First-principles data

When V_S near the a-Al2O3/1L-MoS2 interface (1.5 Å from interface 1 on the monolayer MoS2 side, 3-fold Mo-coordinated site) is calculated with HSE06+D3(BJ) (remark: one site in one model; a broken-symmetry spin state; this method missed its lab check), the (0/-1) charge transition level above the VBM of monolayer MoS2 is 1.40 eV, the thermodynamic (0/-1) charge-state transition level below the CB minimum of single-layer MoS2 is 0.72 eV, the trap energy ET − EV for the 0/-1 transition, with respect to the a-Al2O3 valence band is 1.93 eV, the EC − Et (0/-1, a-Al2O3) is 3.51 eV, the (-1/-2) charge transition level above the VBM of monolayer MoS2 is 2.06 eV and the thermodynamic (-1/-2) charge-state transition level below the CB minimum of single-layer MoS2 is 0.06 eV.

We ran TASK on V_O near the a-SiO2/1L-MoS2 interface (5.1 Å deep in the a-SiO2 layer measured from interface 1, bonded to 2 Si) (remark: one site in one model; one charge is only metastable; not converged with the cell's size; the same calculation in HSE06 missed its lab check) and found that its (+2/0) charge transition level above the VBM of monolayer MoS2 is -0.11 eV.